Simulation summary

1. amorphous mixed oxide of indium, gallium and zinc in the atomic proportions 4:2:3, O atom (neighbours Ga at 1.93 Å (which has 5 O), Zn at 2.02 Å (5 O), In at 2.24 Å (6 O), In at 2.26 Å (6 O)), non-defective cell, melt-quench realization 2, spectrum broadened by 1 eV, photon energies calibrated using the experimental ZnO peak: r²SCAN with a full core hole (remark: not checked against measurements; a learned potential made the glass) peak cross-section of the O K-edge absorption (1st of 2 peaks) 0.99 Mb, peak cross-section of the O K-edge absorption (2nd of 2 peaks) 0.88 Mb
2. In_3 supported on hydroxylated α-Al<sub>2</sub>O<sub>3</sub> (0001) with 15.3 bridging OH/nm², best structure from the search, no reaction with the substrate: r²SCAN+rVV10 (remark: this method missed its lab check) binding energy per atom against isolated adatoms (positive if bound) 0.50 eV, energy to detach one atom as an isolated adatom 0.86 eV, binding energy per atom against free atoms (positive if bound) 1.49 eV
3. Cl⁻ production by DEA to gas-phase MoOCl<sub>4</sub> with MoOCl<sub>3</sub> as the neutral fragment: r²SCAN-D4//ωB97X-D3(BJ) (remark: not checked against measurements) thermochemical threshold energy at 0 K -1.24 eV
4. Sn at the fcc Au Σ7 (321)[-111] symmetric tilt GB, Γ = 1/0.95 atoms/nm²: DFT (PBEsol) (remark: only its sign in r2SCAN was checked against measurements) Rice-Wang change in the work of separation per solute atom (negative if embrittling) (solute at its most stable site on either fracture surface) -0.60 eV
5. adlayer of atomic Si on Mo/Si-terminated tetragonal MoSi2(110), surface cell area 1.25 nm²: rev-vdW-DF2 (remark: not checked against measurements; lies above a mixture of thinner and denser layers in rev-vdW-DF2) mean formation energy per adsorbate (5.6 per nm², against SiH4(g) and H2(g)) -0.43 eV, mean formation energy per adsorbate (8.0 per nm², against SiH4(g) and H2(g)) -0.40 eV
6. elementary step RuO<sub>3</sub>* → RuO<sub>2</sub>* + O* on Si-covered Ru(0001) with 15.7 preadsorbed Si atoms per nm², surface cell area 1.02 nm²: harmonic transition-state theory on rev-vdW-DF2 (remark: this method missed its lab check on clean surfaces' barriers; the barrier may be far too high, as the path may not begin at the reactant's lowest pose; the layer is metastable; only an estimate, as no saddle converged) log10 of the backward rate constant in s⁻¹ (300 °C, per site at unit coverages) 0.3, log10 of the reaction probability per collision from the gas (300 °C) 0.0
7. CsCl-type AlPd: r²SCAN + Boltzmann transport (remark: this method missed its lab check) phonon-limited resistivity at 295 K 7.24 μΩ cm, phonon-limited resistivity at 373 K 9.29 μΩ cm, phonon-limited resistivity at 673 K 17.0 μΩ cm
8. α-PbO<sub>2</sub>-type TiO<sub>2</sub> supercell (8 formula units) containing 2 La_Ti and 2 Cl_O substitutional defects, most favorable arrangement found, no external stress: HSE06 on r²SCAN+rVV10 geometries (remark: the same calculation in r2SCAN+rVV10 missed its lab check; the rutile cell is probably only metastable; the rutile cell is partly reconstructed; the α-PbO2-type cell is partly reconstructed; these methods wrongly put other TiO2 phases below rutile; the α-PbO2-type cell's phonons weren't tested) energy relative to the rutile phase -104.4 meV per formula unit
9. bond-switch-generated a-SiO<sub>2</sub> of normal density, reaction Si-O + H2O → Si-OH + H-O of one molecule with one Si-O bond, one scissile bond of 1.63 Å selected for a low-lying transition state, with 4 O around the target Si and 2 Si around the leaving O, whose other bond is at 130° to it: r²SCAN on r²SCAN+rVV10 geometries (remark: the same calculation in r2SCAN+rVV10 missed its lab check on reaction energies; the glass is a bond-switching model) reaction energy (from the free gas and the empty glass, negative if favourable) -0.28 eV
10. diamond cubic Si, C interstitial neighboring Ga at a substitutional site, charge 0, C2v symmetry, local vibrational mode: the highest of 2: DFT (r2SCAN) isotope shift of the harmonic wavenumber (¹³C in place of ¹²C at the defect's C) -30.6 cm-1
11. Ru<sub>3</sub>YB<sub>2</sub> (space group #191), r2SCAN-optimized geometry: LAK + Boltzmann transport with a constant mean free path (remark: the same calculation in r2SCAN missed its lab check) apparent carrier density from the size of the mean Hall coefficient at 295 K 24.7 ×10²² cm⁻³, Hall mobility at 295 K per nm of mean free path 0.227 cm²/(V s)
12. aqueous cleavage of the Si-O bond of Si(CH3)3-OSi(OH)3 (a cluster model of a silylated oxide or low-k film) by two HF, 3 additional explicit water molecules, 1 M preassociated etchant, direct pathway without adduct formation: ωB97M-V/C-PCM//B3LYP-D4 (remark: this method missed its lab check) Gibbs energy of the reactant complex relative to the separated reactants (25 °C) 37.7 kJ/mol, Gibbs energy of the transition state relative to the separated reactants (Si-F forms, Si-O breaks and 5 H transfers, 25 °C) 107.1 kJ/mol, Gibbs energy of the product complex relative to the separated reactants (25 °C) 21.5 kJ/mol